First-principles data

## TiNbS3Se (P3m1)
PBE+D3(BJ) results
density of states within about 0.2 eV of the Fermi level: 0.446 states/eV per atom

## BaVSe3 (P63/mmc), FM
r2SCAN results
density of states within about 0.2 eV of the Fermi level: 0.518 states/eV per atom
spin polarisation near the Fermi level: 77.55 %
largest spin moment on one atom: 1.501 μB

## ordered NbSSe0.5Te0.5 (P3m1)
PBE+D3(BJ) results
density of states within about 0.2 eV of the Fermi level: 1.048 states/eV per atom

## TiWO5 (Amm2)
LDA results
remark: doubtful: the cell's symmetry or starting geometry may have kept it from a lower structure
density of states within about 0.2 eV of the Fermi level: 0.088 states/eV per atom

## Hf2ZrNb2N5 (I4mm), +0.8% (100) biaxial strain
PBE results
density of states within about 0.2 eV of the Fermi level: 0.358 states/eV per atom
mean in-plane stress, positive in tension: 4.066 GPa

## TiNbSi4 (F222)
r2SCAN results
density of states within about 0.2 eV of the Fermi level: 0.240 states/eV per atom

## CuO (P42/mmc)
PBE results
density of states within about 0.2 eV of the Fermi level: 0.563 states/eV per atom
mean Fermi velocity: 2.916 10⁵ m/s

## LaPt2GeSi (Pmm2), ε_biax = +4.5% in the (100) plane, all other strains zero
BLYP results
density of states within about 0.2 eV of the Fermi level: 0.573 states/eV per atom